Simulation summary

crystal & space group & system & theory & remark & result \\
\hline
KPbAs (potassium lead arsenide) & #194 & - & HSE06 hybrid DFT & - & calculated E$_g$ 0.00 eV \\
InB$_3$P$_4$ & #215 & - & HSE06 hybrid DFT & - & calculated E$_g$ 0.52 eV \\
strontium selenide (SrSe) & #225 & on the lattice of SrS & DFT (PBEsol) & - & avg. NN distance r$_{NN}$ 2.989 Å; average nearest-neighbor distance at the 6-coordinate Se site 2.989 Å \\
AlGaP$_2$ (aluminum gallium phosphide) & #115 & - & PET-OMAD-S (machine-learned potential) & without LO-TO splitting & top zone-centre optical mode 426 cm-1 \\